CdCr$_2$VO$_6$ in R3, [11$\bar{2}$0] axis strained by +3%, remaining dimensions unchanged / HSE06 / total magnetic moment per atom 0.70 μB per atom
Ni$_2$VPO$_7$ in Cm, UUD spin structure / r²SCAN / total magnetic moment per atom 0.12 μB per atom
CrFeB$_4$ in P6/mmm / HSE06 (remark: doubtful: it relaxed to a cell whose proportions differ from the given one's by over 8%) / total magnetic moment per atom 0.97 μB per atom
Co$_4$Al$_3$Ge in Pmmm, -3% axial strain in the [001] direction / r²SCAN / total magnetic moment per atom 0.22 μB per atom
CoPtPdCu in P4mm, spiral order, spins rotating in 120° steps / rev-vdW-DF2 / total magnetic moment per atom 0.00 μB per atom
Cs2LiMnI6 in P-3m1 / WC / total magnetic moment per atom 0.40 μB per atom
ordered VPtSe2.5Te1.5 in P3m1, No. 156 / r²SCAN+rVV10 / total magnetic moment per atom 0.20 μB per atom
RuGaCl$_6$ in R$\bar{3}$, (0001) in-plane biaxial strain of -1.5% / HSE06 / total magnetic moment per atom 0.12 μB per atom
ordered PbCuCrTe$_{0.5}$S$_{2.5}$ in Pm / r²SCAN / total magnetic moment per atom 0.50 μB per atom
Gd$_3$TiO in P$\bar{4}$m2 / GGA-PBEsol (remark: doubtful) / total magnetic moment per atom 0.00 μB per atom
ordered Ni$_3$In$_{0.5}$Al$_{0.25}$Ga$_{0.25}$ in I4/mmm, (001) biaxial strain, ε$_∥$ = -2.4%, ε$_⊥$ = 0 / GGA-PBEsol / total magnetic moment per atom 0.16 μB per atom
L21 FeCo$_2$Ga, (001) in-plane biaxial strain of +1.6% / mBEEF / total magnetic moment per atom 1.26 μB per atom; vs expt.: unstrained FeCo2Ga (Fm-3m): saturation moment per atom = 1.29 μB (at 4.2 or 5 K)
Fe$_2$NiB in Pnma, +4.5% [001]/[100] shear strain / GGA-PBEsol / total magnetic moment per atom 0.96 μB per atom
Ca$_2$NiO$_4$ in Fd$\bar{3}$m, with the lattice vectors of Sr$_2$NiO$_4$ / HSE06 / total magnetic moment per atom 0.57 μB per atom
MgFeIrSn in F$\bar{4}$3m / WC / total magnetic moment per atom 0.12 μB per atom
Co$_5$Al in P$\bar{6}$2m, (0001) in-plane biaxial strain of +2% / LDA / total magnetic moment per atom 1.05 μB per atom
orthorhombic ScMn2B6 in Immm, cell parameters taken from YMn2B6 / r²SCAN / total magnetic moment per atom 0.40 μB per atom
PuCo$_2$Si$_2$ in Fmmm, +2.25% axial strain in the [100] direction / MS-PBEl (remark: doubtful) / total magnetic moment per atom 1.03 μB per atom
FeIr$_3$ in Pm$\bar{3}$m, [001] axis strained by +1.6%, remaining dimensions unchanged / BEEF-vdW / total magnetic moment per atom 0.00 μB per atom
HfTi$_2$VO$_8$ in C222, (100) biaxial strain, ε$_∥$ = +1.6%, ε$_⊥$ = 0 / GGA-PBEsol / total magnetic moment per atom 0.08 μB per atom
Cs$_2$LiCrH$_6$ in P$\bar{3}$m1, AFM stacking of FM (10$\bar{1}$1) layers / HSE06 / total magnetic moment per atom 0.00 μB per atom
FeRu$_3$ in I4/mmm / r²SCAN / total magnetic moment per atom 0.00 μB per atom
PrNiSi in I4$_1$md / HSE06 / total magnetic moment per atom 0.70 μB per atom
Zr$_4$Co$_3$NiSi$_4$ in I$\bar{4}$2m, (001) in-plane biaxial strain of +0.5% / GGA-PBEsol (remark: doubtful: the smearing may have much effect on the result) / total magnetic moment per atom 0.21 μB per atom
Tm$_3$PbSi in Pm$\bar{3}$m / MVS / total magnetic moment per atom 1.05 μB per atom
Mg2MnSe3 in Imm2 / LDA / total magnetic moment per atom 0.83 μB per atom
CoNiCu$_3$ in Imm2, pressure: 10 GPa / GGA-PBEsol / total magnetic moment per atom 0.36 μB per atom
VMo2S4Te2 in P3m1, on the lattice of WMo2S4Te2 / r²SCAN+D3(BJ) / total magnetic moment per atom 0.12 μB per atom
cubic Laves phase YCo2 in Fd-3m / PBEsol+SOC / total magnetic moment per atom 0.55 μB per atom; vs expt.: YCo2 (amorphous): saturation moment per atom = 1.07 μB (per Co atom, extrapolated to 0 K)
Mn$_3$Fe$_7$Co$_2$Pd$_2$ in P4mm / GGA-PBEsol (remark: doubtful: the cells may be in different spin or electronic states, so their differences needn't come from the stated change) / total magnetic moment per atom 0.87 μB per atom
MnNi$_6$Ga in P4/mmm, -2.4% axial strain in the [001] direction / LAK / total magnetic moment per atom 0.87 μB per atom
ordered Ba$_{1.5}$Ca$_{0.5}$Ti$_2$O$_5$ in I4/mmm / HISS / total magnetic moment per atom 0.00 μB per atom